(0 1 1)-oriented orthorhombic PtSi surface, sites: 2
functional: the study of adsorption in the RPA (on RPBE's orbitals and structures)
RPA energy of atop CO relative to its most stable non-atop site: -0.27 eV

(0001)-oriented trigonal Nb₂Au₂C surface (P-3m1, No. 164), sites: 2
functional: the study of adsorption in the RPA (on RPBE's orbitals and structures)
RPA energy of atop CO relative to its most stable non-atop site: -0.39 eV

(0 0 1)-oriented orthorhombic Ru₂TiAl surface (Pmma, No. 51), sites: 2
functional: the study of adsorption in the RPA (on RPBE's orbitals and structures)
RPA energy of atop CO relative to its most stable non-atop site: -0.67 eV

(11-20)-oriented trigonal Ni₂ZnSn₂ surface (P-3m1, No. 164), sites: 2
functional: the study of adsorption in the RPA (on RPBE's orbitals and structures)
RPA energy of atop CO relative to its most stable non-atop site: -0.63 eV

Rh2InSn2Sb (Fmm2), (001) surface, sites: 2
functional: the study of adsorption in the RPA (on RPBE's orbitals and structures)
RPA energy of atop CO relative to its most stable non-atop site: -0.23 eV

(0001)-oriented hexagonal Ru₃Ga surface (P6₃/mmc, No. 194)
functional: the study of adsorption in the RPA (on RPBE's orbitals and structures)
RPA energy of atop CO relative to its most stable non-atop site: 0.21 eV

(1 1 1)-oriented tetragonal Ru₂ZrGa surface (P4/mmm, No. 123), sites: 2
functional: the study of adsorption in the RPA (on RPBE's orbitals and structures)
RPA energy of atop CO relative to its most stable non-atop site: -0.19 eV

(0 1 0)-oriented orthorhombic CaAg surface (Cmcm, No. 63), sites: 2
functional: the study of adsorption in the RPA (on RPBE's orbitals and structures)
RPA energy of atop CO relative to its most stable non-atop site: 0.01 eV

(1 3 0)-oriented orthorhombic ZrIrZn surface (Cmcm, No. 63)
functional: the study of adsorption in the RPA (on RPBE's orbitals and structures)
RPA energy of atop CO relative to its most stable non-atop site: 0.01 eV
energy of on-top H relative to its most favourable other adsorption site in the random phase approximation: 0.13 eV

NbRh4Be3 (P4/mmm), (112) surface
functional: the study of adsorption in the RPA (on RPBE's orbitals and structures)
RPA energy of atop CO relative to its most stable non-atop site: -0.15 eV

(10-14)-oriented rhombohedral ZrWC₂ surface (R-3m, No. 166), sites: 2
functional: the study of adsorption in the RPA (on RPBE's orbitals and structures)
RPA energy of atop CO relative to its most stable non-atop site: -0.24 eV

(1 0 0)-oriented orthorhombic RhInSn surface (Fmmm, No. 69), sites: 2
functional: the study of adsorption in the RPA (on RPBE's orbitals and structures)
RPA energy of atop CO relative to its most stable non-atop site: -0.22 eV

(1 1 0)-oriented tetragonal ZrP₂ surface (I4/mcm, No. 140), sites: 2
functional: the study of adsorption in the RPA (on RPBE's orbitals and structures)
RPA energy of atop CO relative to its most stable non-atop site: -0.32 eV

(0 0 1)-oriented tetragonal Pd₂PtAl₆ surface (I4/mcm, No. 140)
functional: the study of adsorption in the RPA (on RPBE's orbitals and structures)
RPA energy of atop CO relative to its most stable non-atop site: -0.39 eV

(0001)-oriented hexagonal RhPb surface (P6/mmm, No. 191), sites: 2
functional: the study of adsorption in the RPA (on RPBE's orbitals and structures)
RPA energy of atop CO relative to its most stable non-atop site: 0.53 eV

HfTiIr6 (Fm-3m), (111) surface, sites: 2
functional: the study of adsorption in the RPA (on RPBE's orbitals and structures)
RPA energy of atop CO relative to its most stable non-atop site: -0.05 eV